Computed values

wurtzite AlN (P63mc), Zr on Al's site next to a vacancy of Al, charge -1, spin 1/2, about C1 symmetry, nucleus: Al with 4 N at 1.87 to 1.90 Å, 1.87 Å from the atom with the most spin / PBEsol on HSE06 geometries (remark: the isotropic part lacks core polarization) / isotropic hyperfine parameter a for ²⁷Al: -22.1 MHz / axial part b of the aluminum-27 hyperfine interaction (A∥ = A_iso + 2b): 0.76 MHz